With r2SCAN, we obtain for Ti2Cr [Cmcm] (-1% biaxial strain in the (001) plane) (remark: without LO-TO splitting) an ω_max(Γ) of 287 cm⁻¹.

Calculations on AlB2-type CrB2 [P6/mmm] (+1.5% (11-20) biaxial strain) with HSE06 (remark: without LO-TO splitting) yield an ω_max(Γ) of 927 cm⁻¹.

Calculations on ordered CdSe0.8Te0.2 [R3m] with SevenNet-0 (machine-learned potential) (remark: without LO-TO splitting) yield an ω_max(Γ) of 176 cm⁻¹.

Calculations on NaScCdCl6 [P3] with HSE06 (remark: without LO-TO splitting) yield an ω_max(Γ) of 305 cm⁻¹.

With MACE-MPA-0 (machine-learned potential), we obtain for PdIn2 [Fm-3m] (remark: without LO-TO splitting) an ω_max(Γ) of 133 cm⁻¹.

Calculations on CdMg2Zn2Se5 [R3m] with r2SCAN (remark: without LO-TO splitting) yield an ω_max(Γ) of 331 cm⁻¹.

Calculations on MnFePtGa [F-43m] with r2SCAN (remark: doubtful; without LO-TO splitting) yield an ω_max(Γ) of 236 cm⁻¹.

With HSE06, we obtain for CuAlSnSe4 [I-4] (remark: without LO-TO splitting) an ω_max(Γ) of 351 cm⁻¹.

Calculations on Ta9Sn2Pb [C2/m] (-3.6% (100) biaxial strain) with r2SCAN (remark: without LO-TO splitting) yield an ω_max(Γ) of 214 cm⁻¹.

With r2SCAN, we obtain for In3Al3NP5 [P3m1] (at 3 GPa) (remark: without LO-TO splitting) an ω_max(Γ) of 540 cm⁻¹.

With HSE06, we obtain for Co3Rh [Pm-3m] (constrained to the Ir3Rh lattice) (remark: doubtful: the run may have ended in a false, metastable or unconverged electronic or spin state; without LO-TO splitting) an ω_max(Γ) of 203 cm⁻¹.

With PET-OMAD-S (machine-learned potential), we obtain for SrCa2As2 [P-3m1] (remark: without LO-TO splitting) an ω_max(Γ) of 215 cm⁻¹.

With r2SCAN, we obtain for K4OBrI [I4mm] (remark: without LO-TO splitting) an ω_max(Γ) of 288 cm⁻¹.

With PBEsol, we obtain for Ca2BiI [R-3m] (remark: without LO-TO splitting) an ω_max(Γ) of 196 cm⁻¹.

With PBEsol, we obtain for Sc3SnO [Pm-3m] (remark: without LO-TO splitting) an ω_max(Γ) of 451 cm⁻¹.

With PBEsol, we obtain for LaRh2GaGe [I4mm] (remark: without LO-TO splitting) an ω_max(Γ) of 264 cm⁻¹.